| compound | space group | expt. | method | remark | formation enthalpy [eV atom⁻¹] |
|---|---|---|---|---|---|
| Hg4SeTe3 | I-42m | - | PBE | doubtful: it includes the strain energy of another functional's geometry | -0.17 |
| sulvanite-type Cu3TaS4 | P-43m | - | PET-MAD-S 1.6 (machine-learned potential) | - | -0.75 |
| rhombohedral RuIrSi4 | R-3m | - | rSCAN | doubtful: it includes the strain energy of another functional's geometry | -0.38 |
| trigonal RhCuAl | P3m1 | - | PBE | doubtful: it includes the strain energy of another functional's geometry | -0.27 |
| B6N5P | Cm | - | SevenNet-l3i5 (machine-learned potential) | doubtful: it includes the strain energy of another functional's geometry | -0.93 |
| rhombohedral BiSbSe3 | R3m | - | MACE-MPA-0 (machine-learned potential) | doubtful: it includes the strain energy of another functional's geometry | -0.32 |
| Ag2BiAsSnS6 | P312 | - | r²SCAN | - | -0.22 |
| orthorhombic ordered Cd0.5Zn0.5O | Pmn2_1 | - | r²SCAN | doubtful: it includes the strain energy of another functional's geometry | -1.40 |
| tetragonal zirconium germanate | I-4m2 | - | PBE | - | -2.36 |
| BiGaSe2Te | R3m | - | PBE+D3(BJ) | - | -0.31 |
| tetragonal Cs2Pb2Cl3Br3 | P4mm | - | PBEsol | - | -1.47 |
| orthorhombic PdNiSn2 | Pmn2_1 | - | vdW-DF | - | -0.19 |
| tetragonal ordered Al0.5In0.5N | P4/nmm | - | PET-MAD-S 1.6 (machine-learned potential) | - | -0.54 |
| monoclinic ScGaS2Se | P2/m | - | PBE | doubtful: it includes the strain energy of another functional's geometry | -0.95 |
| CuO | P4/nmm | CuO (monoclinic, C2/c): formation enthalpy -157.3 kJ/mol | LDA | - | -0.56 |
| orthorhombic TaTi3Si4 | Pmmm | - | LAK | doubtful: it includes the strain energy of another functional's geometry | -0.36 |
| monoclinic Ni4Cd3Si3 | Pm | - | PBEsol | - | -0.28 |
| trigonal ordered Ga0.625Al0.375Te | P3m1 | - | PBE+D3(BJ) | - | -0.30 |
| monoclinic TiTaRu2Si4 | P2/m | - | PET-OMat-S (machine-learned potential) | - | -0.49 |
| orthorhombic LuHf2Zr | Pmm2 | - | PBEsol | - | 0.03 |
| orthorhombic ScGe2NbO6 | Amm2 | - | PBE | - | -2.24 |
| monoclinic Hf3PtSi4 | Pm | - | PBE | doubtful: it includes the strain energy of another functional's geometry | -0.59 |
| Sr2HfRuO6 | C2/m | - | RPBE | doubtful: it includes the strain energy of another functional's geometry | -2.33 |
| orthorhombic ZnAl2S2Se2 | Cmm2 | - | SevenNet-0+D3(BJ) (machine-learned potential) | - | -0.96 |
| rhombohedral MoReS2Se2 | R3m | - | optB88-vdW | - | -0.57 |
| rhombohedral CuNbO3 | R-3c | - | PBE | - | -1.89 |
| monoclinic TaZrS4 | P2/m | - | PBE+D3(BJ) | - | -1.41 |
| Ca3CdF8 | Cmmm | - | PET-MAD-S 1.6 (machine-learned potential) | - | -3.83 |
| trigonal CaZrMoO6 | P312 | - | PBEsol | - | -2.81 |
| CsCl-type CaPd | Pm-3m | - | PET-MAD-S 1.6 (machine-learned potential) | - | -0.68 |
| Al6P2NAs3 | P31m | - | PBE | - | -0.57 |
| rhombohedral SbTiO3 | R3m | - | LAK | doubtful: it includes the strain energy of another functional's geometry | -2.29 |